Simulation summary

orthorhombic RuW₃O₈ (space group Immm, no. 71)
functional: DFT-HSE06
formation enthalpy: -1.7 eV atom⁻¹

rhombohedral Cd₃MgS₃Se (space group R3m, no. 160)
functional: PET-OMat-S (machine-learned potential)
volume: 26 Å³ per atom

rhombohedral CsNa₂BiBr₆ (space group R3, no. 146), -1.2% biaxial strain in the (0001) plane
functional: DFT-r2SCAN
E_strained − E_unstrained: 0.855 meV per atom
mean in-plane normal stress in the tension-positive convention: -0.328 GPa

tetragonal AgCuAl₄ (space group P4/mmm, no. 123)
functional: DFT-PBEsol
D(E) averaged from about 0.2 eV below to about 0.2 eV above E_F: 0.261 states/eV per atom

Ba4O3 (space group P-43m)
functional: DFT-r2SCAN
lowest zone-centre optic mode frequency (negative when imaginary): 75.20 cm-1

TiNbCoSi2 (space group I-4m2), at 2.5 GPa
functional: DFT-PBEsol
magnetic moment: 0.3 Bohr magnetons per atom

orthorhombic Mg₂CdZnTe₄ (space group Amm2, no. 38)
functional: PET-OMAD-S (machine-learned potential)
lowest zone-centre optic mode frequency (negative when imaginary): 27.29 cm-1

tetragonal Mo₇Ir (space group I4/mmm, no. 139)
functional: DFT-r2SCAN
lowest zone-centre optic mode frequency (negative when imaginary): 71.33 cm-1

Sr3Ca3Ga4As8 (space group C2)
functional: DFT-r2SCAN
formation enthalpy: -1.0 eV atom⁻¹

tetragonal Ce₄Mn₄SiGe₃ (space group I4mm, no. 107), at 10 GPa
functional: MACE-MPA-0 (machine-learned potential)
lowest zone-centre optic mode frequency (negative when imaginary): 69.53 cm-1

tetragonal BaZnGa₂Mg (space group I-4m2, no. 119)
functional: DFT-PBEsol
C33: 77.26 GPa
C44: 39.12 GPa
isotropically averaged Drude plasma energy: 4.787 eV
intraband plasma energy for polarisation parallel to the basal plane: 4.472 eV
intraband plasma frequency ω_p (E ∥ c): 5.364 eV
bulk resistivity × MFP, directional mean: 15.70 10⁻¹⁶ Ω m²

monoclinic ZrSSe (space group P2₁/m, no. 11), -1.5% biaxial strain in the (100) plane
functional: GW (G0W0@PBE)
theoretical minimum direct energy gap: 1.291 eV

InGa3AsBi3 (space group R3m)
functional: DFT-r2SCAN
calculated density: 6.820 g/cc
mean nearest-neighbor separation: 2.668 Å
unit-cell edge length a: 4.441 Å
unit-cell edge length c: 43.88 Å
mean Bi-site bond distance (CN = 4): 2.776 Å

Ba2SrSb2 (space group P-3m1)
functional: DFT-PBEsol
arithmetic mean of the Voigt and Reuss shear moduli: 12.47 GPa
VRH-averaged elastic modulus E: 32.73 GPa
C11: 47.75 GPa
C12: 26.34 GPa
C13: 17.41 GPa

tetragonal SrTi₂Ir₃ (space group P4/mmm, no. 123), on the lattice of LaTi2Ir3
functional: DFT-r2SCAN
lowest zone-centre optic mode frequency (negative when imaginary): 63.91 cm-1

rhombohedral TaW₂B₆ (space group R-3m, no. 166)
functional: DFT-r2SCAN
lowest zone-centre optic mode frequency (negative when imaginary): 98.52 cm-1

rhombohedral LaPdAg₂ (space group R3m, no. 160)
functional: DFT-PBEsol
volume: 22 Å³ per atom

orthorhombic Nb₂Pd₃Pt₃ (space group C222, no. 21)
functional: rev-vdW-DF2
volume: 16 Å³ per atom

orthorhombic Pd₉AlIn₂ (space group Immm, no. 71)
functional: r2SCAN+rVV10
formation enthalpy: -0.5 eV atom⁻¹

tetragonal SiGe₉ (space group I-4m2, no. 119)
functional: vdW-DF-cx
volume: 23 Å³ per atom

rhombohedral CdZn₄S₄Se (space group R3m, no. 160)
functional: PET-MAD-S 1.6 (machine-learned potential)
volume: 21 Å³ per atom

Sc2AlHg (space group Fm-3m)
functional: PET-OMat-S (machine-learned potential)
remark: without LO-TO splitting
highest-frequency Γ mode without LO–TO splitting: 245 cm-1

KScCdF6 (space group P312)
functional: DFT-PBEsol
formation enthalpy: -3.1 eV atom⁻¹

rhombohedral Be₃MgSeTe₃ (space group R3m, no. 160), -2.4% uniaxial strain along [0001], other dimensions held
functional: DFT-HSE06
remark: without LO-TO splitting
highest-frequency Γ mode without LO–TO splitting: 563 cm-1